DFT results

r²SCAN-D4//ωB97X-D3(BJ) predicts that the product complex of the gas-phase abstraction Ru(CH2CHCH2)2(cod) + OH → Ru(cyclo[CH2CH2CHCHCH2CHCHCH])(CH2CHCH2)2 + H2O (doublet; cod: 1,5-cyclooctadiene) (remark: not checked against measurements) has an enthalpy change from the free reactants at 298 K of -134.7 kJ/mol.
PBE0-D3(BJ)//ωB97X-D3(BJ) (ωB97X-V for some structures) predicts that the product complex of the vapor-phase ligand redistribution WH3(O)F + SiH4 → WH4(O) + SiH3F (in the singlet electronic state) (remark: not checked against measurements) has an enthalpy change from the free reactants at 298 K of -38.4 kJ/mol.